Simulation summary

| formula | space group | method | net moment [μB/atom] |
|---|---|---|---|
| BaCo₃O₆ | C2/m, No. 12 | r2SCAN+U | 0.00 |
| AgRh2F12 | P-1 | r2SCAN+rVV10 | 0.33 |
| Pd(BF₄)F | P4/n, No. 85 | DFT-r2SCAN | 0.00 |
| La₄Cu₃MoO₁₂ | P2₁/m, No. 11 | DFT-r2SCAN | 0.00 |